| Compound | Symmetry | Method | Formation energy per atom [eV/atom] |
|---|---|---|---|
| Zr6AsS2 | Pnnm | DFT (r2SCAN) | -1.20 |
| Hf4C2SbTe | P-6m2 | DFT (r2SCAN) | -0.88 |
| ScCuFrF6 | Imma | DFT (r2SCAN) | -3.20 |
| CsYZn2Cl8 | R-3 | r²SCAN+rVV10 | -2.02 |
| Ni6WV | Pmm2 | DFT (r2SCAN) | -0.14 |
| PtPd5Ti6 | Immm | DFT (r2SCAN) | -0.62 |
| PdNb8Ge2Sb4 | I-42m | DFT (r2SCAN) | -0.42 |
| Mn2NaS4 | P2/m | DFT (r2SCAN) | -0.97 |